First-principles data

With r²SCAN+D3(BJ)-ATM, we obtain for Cd2BeZnS2Se2 (Pm) (remark: doubtful: it includes the strain energy of another functional's geometry) an energy of mixing ΔE_mix (reference states: CdZnSSe and CdBeSSe, both in space group Pmn21) of 6.037 meV per atom.